monoclinic strontium chromium titanium oxide Sr3Cr2TiO9 (space group C2) by HSE → theoretical minimum vertical gap between the valence and conduction bands 2.30 eV
monoclinic thallium cerium dysprosium sulfide Tl3CeDy2S6 (space group C2/m) by HSE (remark: 4f levels left out) → theoretical minimum vertical gap between the valence and conduction bands 2.48 eV
trigonal rhodium molybdenum oxide Rh2MoO6 (space group P-31m) by HSE → theoretical minimum vertical gap between the valence and conduction bands 0.89 eV, theoretical band-gap energy (incl. SOC) 0.73 eV, theoretical smallest direct gap including spin–orbit coupling (SOC) 0.76 eV
tetragonal cesium zinc fluoride Cs2ZnF4 (space group I4/mmm) by HSE → theoretical minimum vertical gap between the valence and conduction bands 7.86 eV, theoretical band-gap energy (incl. SOC) 6.94 eV
triclinic silver copper cadmium fluoride AgCuCd2F8 (space group P-1) by HSE → theoretical minimum vertical gap between the valence and conduction bands 3.36 eV
orthorhombic bismuth aluminum telluride Bi3AlTe6 (space group Cmc21) by HSE → theoretical minimum vertical gap between the valence and conduction bands 0.97 eV, theoretical band-gap energy (incl. SOC) 0.38 eV, theoretical smallest direct gap including spin–orbit coupling (SOC) 0.55 eV
BiAl2SbO8 (space group Cmmm) by r²SCAN → theoretical minimum vertical gap between the valence and conduction bands 1.11 eV, theoretical band-gap energy (incl. SOC) 1.15 eV
orthorhombic lanthanum aluminum americium oxide LaAl2AmO6 (space group Imm2) by r²SCAN → theoretical minimum vertical gap between the valence and conduction bands 0.40 eV, theoretical band-gap energy (incl. SOC) 0.00 eV
monoclinic silver zinc gallium sulfide AgZnGaS3 (space group Cm) by HSE → theoretical minimum vertical gap between the valence and conduction bands 1.99 eV, theoretical band-gap energy (incl. SOC) 1.94 eV
orthorhombic FNO (space group P212121) by r²SCAN+rVV10 → theoretical minimum vertical gap between the valence and conduction bands 3.67 eV
orthorhombic barium cobalt silicide Ba2Co4Si5 (space group Cmcm) by r²SCAN → theoretical minimum vertical gap between the valence and conduction bands 0.14 eV
C22H20F12HgN4P2 (space group P-1) by r²SCAN+rVV10 → theoretical minimum vertical gap between the valence and conduction bands 3.98 eV, theoretical band-gap energy (incl. SOC) 3.90 eV
CsTlNiF6 (space group Imma) by HSE → theoretical minimum vertical gap between the valence and conduction bands 3.14 eV, theoretical band-gap energy (incl. SOC) 3.09 eV
CdIn4Sb4S (space group R3m) by HSE → theoretical minimum vertical gap between the valence and conduction bands 0.29 eV, theoretical band-gap energy (incl. SOC) 0.00 eV
C7H7NO3S (space group P-1) by r²SCAN+rVV10 → theoretical minimum vertical gap between the valence and conduction bands 2.00 eV
K2NaI3 (space group Immm) by r²SCAN+rVV10 → theoretical minimum vertical gap between the valence and conduction bands 4.38 eV, theoretical band-gap energy (incl. SOC) 4.08 eV